r2SCAN with HSE06 band edges run on Y3Si5/germanium(100) stack finished: n-type Schottky barrier = 0.374 eV, p-type Schottky barrier = 0.278 eV
r2SCAN+rVV10 with HSE06 band edges run on PtTe/single-layer tin disulfide contact (remark: this method failed a lab check: a barrier's change between two contacts, against spectra) finished: n-type Schottky barrier = 0.258 eV, p-type Schottky barrier = 2.21 eV
r2SCAN+rVV10 with HSE06 band edges run on Fm-3m gold(111) deposited on Pnma NdRhO3(100) (remark: this method failed a lab check: a barrier's change between two metals on one substrate; 4f levels left out) finished: n-type Schottky barrier = 1.22 eV, p-type Schottky barrier = 1.04 eV
r2SCAN+rVV10 with HSE06 band edges run on I41md TaAs(103) on R-3 ZnTiO3(10-14) (remark: this method failed a lab check: a barrier's change between two metals on one substrate) finished: n-type Schottky barrier = 0.778 eV, p-type Schottky barrier = 3.98 eV
r2SCAN+rVV10 with HSE06 band edges run on Fm-3m tantalum carbide (100) deposited on I4_1/amd zirconium silicate (100) (remark: this method failed a lab check: a barrier's change between two metals on one substrate) finished: n-type Schottky barrier = 1.59 eV, p-type Schottky barrier = 4.90 eV
r2SCAN with HSE06 band edges run on lithium/InGaAs2(110) stack (remark: this method failed a lab check: a barrier's change between two contacts on one III–V crystal; this method failed a lab check: a barrier's change between two nitrides or other such compounds on Si or Ge) finished: n-type Schottky barrier = -0.769 eV, p-type Schottky barrier = 1.29 eV
r2SCAN+rVV10 with HSE06 band edges run on Au(111) on SiO2(001) (α-cristobalite structure) finished: n-type Schottky barrier = 3.84 eV [measured: Au on SiO2: Schottky barrier for electrons 4.1 eV (metal Fermi level to SiO2 conduction band edge, MOS structure)]
r2SCAN with HSE06 band edges run on chromium/zinc selenide (001) stack (remark: this method failed a lab check: a barrier's change between two contacts on one III–V crystal; this method failed a lab check: a barrier's change between two nitrides or other such compounds on Si or Ge) finished: n-type Schottky barrier = 1.45 eV, p-type Schottky barrier = 0.843 eV [measured: Cr on ZnSe: Schottky barrier for electrons 1.26 eV (Cr/Au contact, vapour-phase-grown ZnSe)]